Within r2SCAN, with independent particles, Bi3Ti3O11 (No. 201) is found to have a film's extinction coefficient k at 248 nm of 1.37 and a film's refractive index n at 248 nm of 2.70.

GaSiPN4 (No. 9) was studied in hybrid DFT (HSE06), where its computed least direct gap equals 5.79 eV.